Computed values

PBEsol on HSE06 geometries gives a silver dopant on an aluminum site in corundum (aluminum oxide) (charge 0, spin 1, about C3 symmetry, nucleus: O with 3 Al at 1.82 to 1.95 Å and 1 Ag at 2.04 Å, 2.04 Å from the atom with the most spin, mean of 3 alike) a ¹⁷O Fermi contact term of -23.8 MHz, a ¹⁷O anisotropic HFCC A_aniso (A∥ = A_iso + 2A_aniso) of -15.2 MHz, a nuclear quadrupole coupling constant of ¹⁷O of -3.25 MHz and a spin density integrated over the atom's Voronoi cell of 0.177 electrons.
r2SCAN on HSE06 geometries gives the complex formed by a tungsten dopant on a hafnium site and a magnesium dopant on a hafnium site in monoclinic hafnia (charge +1, spin 1/2, about C1 symmetry, nucleus: O with 3 Hf at 2.03 to 2.14 Å, 2.79 Å from the atom with the most spin) (remark: this charge is never the stable one; in a test radical the isotropic part was over 25% off the all-electron value) a ¹⁷O Fermi contact term of -9.73 MHz and a ¹⁷O anisotropic HFCC A_aniso (A∥ = A_iso + 2A_aniso) of -8.81 MHz.
DD-PBE0 on HSE06 geometries gives Cr on Zr's site in monoclinic ZrO2 [P21/c] (charge +1, spin 1/2, about C1 symmetry, nucleus: O with 1 Cr at 2.03 Å and 3 Zr at 2.18 to 2.55 Å, 2.03 Å from the atom with the most spin) a ¹⁷O Fermi contact term of 2.49 MHz, a ¹⁷O anisotropic HFCC A_aniso (A∥ = A_iso + 2A_aniso) of -5.66 MHz, a nuclear quadrupole coupling constant of ¹⁷O of -3.67 MHz and a spin density integrated over the atom's Voronoi cell of -0.003 electrons.